{"compound": "α-cristobalite SiO2(101) slab bearing 4.9 single silanols (≡Si-OH) per square nanometer of surface", "system": "band of the bend of CH bonded to two C and Hf (mixed with the C-C stretch of CH bonded to two C and Hf; the 3rd highest in wavenumber of 6 such; 2 modes per cell) at the reacting site after the step O-Hf(C5H5)(NMe2)2* → O-HfH(C5H5)(NMe2)* + MeN=CH2 (earlier: HfCp(NMe2)3 binds at O-H and loses NMe2 as HNMe2), cell area 1.6 nm²", "method": "rev-vdW-DF2", "remark": "such values missed their lab check in r2SCAN+rVV10; the product may have lower forms", "intensity-weighted average harmonic wavenumber [cm-1]": 1047}
{"compound": "clean Si(001)-2×1", "system": "band of the rock of PH2 bonded to Si (one mode per cell) at the reacting site after the step PH3(g) → PH2* + H* (at the two atoms of one dimer (bare Si and bare Si)), 2.4 nm² cell", "method": "DFT (PBEsol)", "remark": "the product may have lower forms", "harmonic vibrational frequency [cm-1]": 663}